Computed values

r2SCAN meta-GGA predicts that MgO5Te2 [#60] has an electric field gradient Vzz at Mg of -0.55 ×10²¹ V/m², a ηQ(Mg) of 0.15, a Mg NQCC (absolute value) of 2.63 MHz, a highest zero-field quadrupole resonance frequency of the Mg nuclei of 0.784 MHz, an electric field gradient Vzz at Te of -48.9 ×10²¹ V/m² and a ηQ(Te) of 0.53.

r2SCAN+rVV10 predicts that C6H5N2O6Rb [#14] has an electric field gradient Vzz at Rb of -2.58 ×10²¹ V/m², a ηQ(Rb) of 0.30, a Rb NQCC (absolute value) of 8.31 MHz and a highest zero-field quadrupole resonance frequency of the Rb nuclei of 4.22 MHz.

r2SCAN meta-GGA gives FeIr3 [#59] an electric field gradient Vzz at Fe of -0.74 ×10²¹ V/m² and a ηQ(Fe) of 0.81.

r2SCAN+rVV10 gives AlBrTe [#12] an electric field gradient Vzz at Br of 30.4 ×10²¹ V/m², a ηQ(Br) of 0.02, a Br NQCC (absolute value) of 227 MHz and a highest zero-field quadrupole resonance frequency of the Br nuclei of 114 MHz.

r2SCAN meta-GGA gives CuGaNbZn [#47] an electric field gradient Vzz at Nb of 1.49 ×10²¹ V/m², a ηQ(Nb) of 0.17, a Nb NQCC (absolute value) of 11.5 MHz, a highest zero-field quadrupole resonance frequency of the Nb nuclei of 1.92 MHz, an electric field gradient Vzz at Cu of 4.30 ×10²¹ V/m² and a ηQ(Cu) of 0.11.

r2SCAN meta-GGA predicts that Cu4LaRh [#65] has an electric field gradient Vzz at La of 8.45 ×10²¹ V/m², a ηQ(La) of 0.90, a La NQCC (absolute value) of 42.1 MHz, a highest zero-field quadrupole resonance frequency of the La nuclei of 8.25 MHz, an electric field gradient Vzz at Rh of -11.0 ×10²¹ V/m² and a ηQ(Rh) of 0.78.

r2SCAN+rVV10 gives BiBr8CsZn2 [#148] an electric field gradient Vzz at Cs of 3.61 ×10²¹ V/m², a ηQ(Cs) of 0.00, a Cs NQCC (absolute value) of 0.299 MHz, a highest zero-field quadrupole resonance frequency of the Cs nuclei of 0.064 MHz, an electric field gradient Vzz at Bi of -0.28 ×10²¹ V/m² and a ηQ(Bi) of 0.00.

r2SCAN+rVV10 gives Ag2Te3Zr [#11] an electric field gradient Vzz at Zr of 3.04 ×10²¹ V/m², a ηQ(Zr) of 0.74, a Zr NQCC (absolute value) of 12.9 MHz and a highest zero-field quadrupole resonance frequency of the Zr nuclei of 3.57 MHz.